Computed values

| Compound | Symmetry | Case | Functional | Remark | Result |
|---|---|---|---|---|---|
| hexagonal NbN | P-6m2 | point defect Sc_Nb, rich limits set by the pure elements or spontaneous vacancies, ignoring other compounds | RPBE on r²SCAN geometries | not checked against measurements | solution energy of Sc under Nb-rich conditions, relative to bulk Sc -0.10 eV; solution energy of Sc under N-rich conditions, relative to bulk Sc -2.01 eV |
| hexagonal Re | P6_3/mmc | point defect F_i, most stable site, F next to 4 Re, F taken from HF with release of H2 | PBEsol on rescaled r²SCAN geometries | not checked against measurements | energy of solution ΔE_sol (ZPE not included) 5.02 eV; ZPE-corrected solution energy (ZPE from r2SCAN) 5.01 eV |
| cubic Au | Fm-3m | point defect Si_Au | DFT-r2SCAN | not checked against measurements | dissolution energy of Si, referenced to bulk Si 0.97 eV |
| cubic AlMo3 | Pm-3n | point defect Ca_Al | optB86b-vdW on r²SCAN geometries | not checked against measurements | solution energy of Ca relative to bulk Ca and bulk Al 4.38 eV |
| hexagonal TaN | P-6m2 | point defect Cr_Ta, rich limits set by the pure elements or spontaneous vacancies, ignoring other compounds | DFT-r2SCAN | not checked against measurements | solution energy of Cr under Ta-rich conditions, relative to bulk Cr 2.08 eV; solution energy of Cr under N-rich conditions, relative to bulk Cr -0.57 eV |
| trigonal W2C | P-31m | point defect Cl_i, most stable site, Cl next to 8 C and 6 W, Cl taken from HCl with release of H2 | PBEsol on rescaled r²SCAN geometries | not checked against measurements | energy of solution ΔE_sol (ZPE not included) 6.15 eV; ZPE-corrected solution energy (ZPE from r2SCAN) 6.15 eV |
| cubic AlRu | Pm-3m | point defect Be_Ru, rich limits set by the pure elements or spontaneous vacancies, ignoring other compounds | RPBE on r²SCAN geometries | not checked against measurements | solution energy of Be under Ru-rich conditions, relative to bulk Be 0.84 eV; solution energy of Be under Al-rich conditions, relative to bulk Be -0.43 eV |
| an extra Ir atom in amorphous Na2Si2O5 | - | charge +1, Fermi level at mid-gap, mean over cells' lowest sites | DD-PBE0 on r²SCAN geometries | not checked against measurements; a learned potential made the glass | solution energy relative to a free iridium atom -3.59 eV |
| IrAl | Pm-3m | I trapped at a vacancy of Al, I next to 8 Ir and 6 Al, including the vacancy's formation, I taken from HI with release of H2, removed Al referred to the pure element | r²SCAN+rVV10 on rescaled r²SCAN geometries | not checked against measurements; the real crystal is probably full of vacancies, unlike this ideal one | energy of solution ΔE_sol (ZPE not included) 8.54 eV; ZPE-corrected solution energy (ZPE from r2SCAN) 8.55 eV |
| amorphous GeSe2 | - | one Xe atom, at one cell's lowest site, centred 3.56 Å from the nearest atom of the undisturbed glass, closest contact Xe to Se 3.78 Å | PBE0-D3(BJ) on r²SCAN+rVV10 geometries | not checked against measurements; a learned potential made the glass | E_sol (vs. free gas, < 0 if bound) -0.39 eV |
| MoN | Pnma | interstitial Os | PBEsol on r²SCAN geometries | not checked against measurements; the perfect host can distort, which makes this less sure | dissolution energy of Os, referenced to bulk Os 8.01 eV |
| MoP | P-6m2 | interstitial Ir | RPBE on r²SCAN geometries | not checked against measurements | dissolution energy of Ir, referenced to bulk Ir 5.28 eV |